RbGdTe$_4$ (P4/nbm) / PBE / energy of formation -0.95 eV/atom
Mo$_2$Be$_{10}$C$_7$ (P-3m1) / r2SCAN / energy of formation -0.26 eV/atom
TiTeI (C2/m) / HSE06 / energy of formation -0.95 eV/atom
KReO$_4$ (potassium tetraoxorhenate(VII)) (I4$_1$/a) / HSE06 / energy of formation -1.87 eV/atom; vs experiment: formation enthalpy = -1104 kJ/mol (298 K)